Ba2NiZn(11-20) surface in R3m, rhombohedral, t_film = 4.3 Å
functional: hybrid DFT (HSE06)
remark: doubtful: it includes the strain energy of another functional's geometry
surface energy per unit area: 0.4 J/m2

RhSbO4(0 1 0) surface in P21/c, monoclinic, t_film = 4.6 Å
functional: SevenNet-l3i5 (machine-learned potential)
surface energy per unit area: 1.0 J/m2

InSn2(0 0 1) surface in I4/mmm, tetragonal, t_film = 22.1 Å
functional: hybrid DFT (HSE06)
remark: doubtful: it includes the strain energy of another functional's geometry
surface energy per unit area: 0.4 J/m2

Ti4BiN2S in P-6m2, (11-20) surface, 4.8 Å film
functional: DFT-PBEsol
surface energy per unit area: 1.6 J/m2

Ti2VGe2(1 0 1) surface in P4/mbm, tetragonal, t_film = 9.3 Å
functional: hybrid DFT (HSE06)
remark: doubtful: it includes the strain energy of another functional's geometry
surface energy per unit area: 2.2 J/m2

Hf2CuGa(1 1 0) surface in Fm-3m, cubic, t_film = 4.6 Å
functional: DFT (r2SCAN)
surface energy per unit area: 1.8 J/m2

Mg2Cu(0 1 0) surface in Fddd, orthorhombic, t_film = 8.9 Å
functional: DFT-PBEsol
surface energy per unit area: 1.1 J/m2

Ag3Te(0001) surface in P63/mmc, hexagonal, t_film = 9.5 Å
functional: PET-MAD-S 1.6 (machine-learned potential)
surface energy per unit area: 0.6 J/m2